| crystal | case | theory | remark | longitudinal surface stress along the 4.40 Å edge of the surface cell (negative if compressive) [N/m] | tension-positive surface stress at right angles to the cell's 4.40 Å side [N/m] | magnitude of the shear component of the surface stress along the 4.40 Å axis [N/m] |
|---|---|---|---|---|---|---|
| a free-standing (101) film of 4 cation layers cut from rutile (P42/mnm) GeO2 | bare | r2SCAN+rVV10 | not checked against measurements | 0.42 | 1.61 | 0.00 |